Task: estimate the PBE0 with 50% exact exchange result for rutile manganese difluoride (P4<sub>2</sub>/mnm, No. 136) (share: 50).
Answer: E<sub>g</sub> (PBE0, α = 50%) 8.94 eV
As measured, MnF2 (P42/mnm) has a band gap of 9.0 eV (rutile).